Computed values

Compound & Space group & System & Functional & Energy relative to the unstrained structure [meV per atom] & Uniaxial tensile stress (negative in compression) [GPa] \\
\hline
ordered Hg0.5Zn0.5Se0.5S0.5 & Cc & uniaxially strained by +2.4% along [010] & PBEsol & 2.610 & 1.479 \\